Simulation summary

the reaction HCOOH* → HCOO* + H* on Mo(110) precovered with 1.7 C6H6 per nm², 1.75 nm² cell by rev-vdW-DF2 (remark: not checked against measurements) => ΔE_rxn (species adsorbed separately) -1.21 eV
reaction Al(N(CH3)3)* → Al* + N(CH3)3* on Al/Ru-terminated RuAl(110) by r²SCAN+rVV10//rev-vdW-DF2 (remark: this method puts whole depositions too far uphill; the slab's lower magnetic state isn't used) => ΔE_rxn (species adsorbed separately) 0.23 eV
CHCNH* → CCNH* + H* on Pt(111) by optB88-vdW//rev-vdW-DF2 (remark: not checked against measurements) => ΔE_rxn (species adsorbed separately) 0.24 eV
α-cristobalite SiO2(101) with 4.9 single silanols per nm², reaction Mg-O-H* + SiMe3(NMe2) → Mg-O-SiMe3* + HNMe2 (next cycle's ligand exchange; following O-H* + MgCp2 → O-Mg(C5H5)* + CpH and then O-Mg(C5H5)* + H2O → O-Mg(OH)* + CpH; the grafted Mg is bonded to two O and one OH of the surface), 1.63 nm² cell by HSE06-D3(BJ)//r²SCAN+rVV10 (remark: not checked against measurements; other bonds change too; the reference surface relaxed to a lower form; the starting fragment isn't quite the equation's) => final-state energy with the by-product desorbed, referenced to the isolated reactants -0.73 eV, ΔE_rxn from separated reactants to products still adsorbed on the surface -1.68 eV, desorption energy E_des of the gaseous product 0.95 eV
P-doped silica glass (PSG, atomic P/Si = 1/8, Si32P4O74 supercell), reaction P-O + CH3OH → P-OCH3 + H-O of one molecule with one P-O bond, avg. over 3 typical bond sites by PBE0-D3(BJ) on r²SCAN+rVV10 geometries (remark: the same calculation in r2SCAN+rVV10 missed its lab check on reaction energies; the glass is a bond-switching model; at some sites the search may have missed a lower form) => product-state energy with the free molecule plus empty glass as the zero of energy (negative = more stable) 0.42 eV
surface dissociation step CH3CHCH* + * → CH3CCH* + H* on Si/Ti-terminated Ti5Si3(0001) by r²SCAN+rVV10//rev-vdW-DF2 (remark: not checked against measurements; run without spin, with rev-vdW-DF2's change with spin added; the program warned about an electronic state) => ΔE_rxn (species adsorbed separately) -2.11 eV
conversion of adsorbed Si2H6 to 2 SiH3 adsorbates on acac/Ir(111) at a surface ligand density of 3.1 nm⁻², 1.61 nm² cell, acac: acetylacetonate by rev-vdW-DF2 (remark: not checked against measurements; it may split as it lands; a bond is so stretched that an adsorbate may be little more than its pieces; the layer rearranges into a higher form than its reference, and a lower one may exist; the layer has a lower arrangement that the search missed; the search may have missed a lower arrangement of the layer) => ΔE_rxn (species adsorbed separately) -3.19 eV
amorphous SiO2 with one OH group to six Si (modelled as Si36O75H6), reaction Si-OH + H2S → Si-SH + H2O of one molecule with one Si-OH bond, at one 1.61 Å bond picked as typical, with the attacked Si bonded to 4 O, and the leaving O to 1 H and 1 Si at an angle of 117° to the bond by PBE0-D3(BJ) on r²SCAN+rVV10 geometries (remark: the same calculation in r2SCAN+rVV10 missed its lab check on reaction energies; the glass is a bond-switching model) => reaction energy (relative to the gas-phase molecule and pristine glass, by-product in the gas phase, negative if exothermic) 0.64 eV
reaction Al(C2H5)2(Cp)* → Al(C2H5)2* + (Cp)* on Al/Cu-terminated θ-CuAl2(101) by optB88-vdW//rev-vdW-DF2 (remark: this method puts whole depositions too far uphill) => ΔE_rxn (species adsorbed separately) -0.06 eV
Si(100)-2×1 surface with one OH and one H per dimer and all OH groups aligned on one side of the row, reaction O-H* + O-AlMe(OiPr)* → (O)2Al(OiPr)* + CH4 (later ligand exchange; following O-H* + AlMe2(OiPr) → O-AlMe(OiPr)* + CH4; the grafted Al is bonded to one O and one OH of the surface), simulation box cross-sectional area: 1.18 nm2 by rev-vdW-DF2//r²SCAN+rVV10 (remark: not checked against measurements) => energy of the separated products relative to the initial state -0.35 eV, surface reaction energy before desorption of the gaseous product -0.47 eV, desorption energy E_des of the gaseous product 0.12 eV
NH2/NH-terminated β-Si3N4(10-10) (4.5 NH2/nm², 4.5 NH/nm²), etch step (*N)2SiF2 + HCl(g) → (*N)SiClF2 + *NH (HCl breaking the Si-N back bond; once the site has reacted with 1 HF), simulation box with 1.32 nm² in-plane area by HSE06-D3(BJ)//r²SCAN+rVV10 (remark: not checked against measurements; other bonds change too) => reaction energy ΔE at the best site identified (product minus isolated reactants) -0.72 eV
Si(001)-2×1 surface terminated by a top layer of Ge, otherwise free of adsorbates, reaction AsH* → As* + H* (decomposition of an adsorbed fragment; the group's H moves to a surface Ge atom that is bonded to its site) bridging neighbouring atoms of two dimers in one row (Ge and Ge), simulation box cross-sectional area: 2.36 nm2 by HSE06-D3(BJ)//r²SCAN+rVV10 (remark: not checked against measurements; its electronic state is in doubt) => ΔEr 0.34 eV